Compound & Symmetry & Theory & Result \\
\hline
ZnSiCl6 & R-3 & HSE & V/N 21 Å³ per atom \\
Ga$_{3}$Sc$_{5}$N$_{7}$P & P3m1 & SG4 & V/N 14 Å³ per atom \\
ordered Sc$_{2}$Cd$_{0.5}$Zn$_{0.5}$Cu & R-3m & r²SCAN & theoretical energy band gap 0.0 eV \\
Ta$_{3}$Si$_{5}$C$_{8}$ & P3m1 & MACE-MPA-0 (machine-learned potential) & lowest optical-branch frequency at the BZ center (negative for an imaginary mode) 40.76 1/cm \\